Sm₃MnAlS₇ (space group P6₃) by Boltzmann equation in r2SCAN (remark: without scattering by spins) → ratio of the largest to the smallest principal lattice thermal conductivity at room temperature calculated with r2SCAN 1.49, κ_lat along the lowest-conductivity axis (T = 300 K, r²SCAN) 1.60 W/(m·K), Tr(κL)/3 at room temperature from DFT (r2SCAN) and the Boltzmann transport equation 1.86 W/(m·K)
BaY2O2 (space group I4/mmm), (105) surface by r2SCAN+rVV10 → work function Φ 2.7 eV
TlBr₂ (space group Pnna) by Boltzmann equation in r2SCAN+rVV10 → average relative linewidth ⟨Γ/ω⟩ at room temperature from the r2SCAN phonon Boltzmann equation 16.04 %
Fe₂Co₃Al (space group P3̄m1) by r2SCAN meta-GGA → formation energy per atom -0.3 eV atom⁻¹